Simulation summary

optB88-vdW gives orthorhombic Ta2W3Mo(010) surface in Cmm2, orthorhombic (6.8 Å slab) a work function of 5.04 eV.
rev-vdW-DF2 predicts that a 2D sheet of 2H-tungsten ditelluride in P63/mmc, hexagonal (N = 2 layers) has a computed smallest direct gap of 1.067 eV.
GFN1-xTB (tight binding) predicts that tetragonal HfGeSi4N8 in I-4, tetragonal (remark: doubtful: the cell is unstable against strain in DFT) has a bulk modulus of 172 GPa.
PBEsol predicts that hcp Co in P63/mmc (remark: doubtful) has a spin polarisation near the Fermi level of -48.19 %.
EAM (force field) predicts that orthorhombic WMo(010) surface in Cmmm, orthorhombic (6.7 Å slab) has a surface energy of 2.38 J/m2.
HSEsol predicts that a 2D sheet of trigonal InGaSSe in P-3m1, trigonal (N = 3 layers) has a computed smallest direct gap of 1.792 eV.
PBE gives trigonal InGaAlP3(11-20) surface in P3m1, trigonal (4.0 Å slab) an electron affinity of 3.68 eV.
SevenNet-l3i5 (machine-learned potential) gives the (001) surface plane of orthorhombic cesium strontium bromide (CsSrBr3) in Pnma, orthorhombic (4.0 Å slab) a surface energy of 0.17 J/m2.
PBEsol predicts that monoclinic Zn6SeTe5(100) surface in C2, monoclinic (12.7 Å slab) has an electron affinity of 3.62 eV.
PBE predicts that tetragonal LiBeAs(100) surface in P4/nmm, tetragonal (11.3 Å slab) has a mean distance to the nearest neighbour of 2.383 Å, a distance between the film's outermost nuclei of 9.504 Å and a shortest distance between two atoms of 2.189 Å.
PBE gives Ge-site As (10-fold site) in tetragonal Ta5Ge3 in I4/mcm, tetragonal (As doping level: 16.7%) a density of states within about 0.4 eV of the Fermi level of 0.446 states/eV per atom.
PET-OMat-S (machine-learned potential) predicts that monoclinic Pd2Ni2AuIn5 in Pm, monoclinic has a formation energy of -0.28 eV/atom.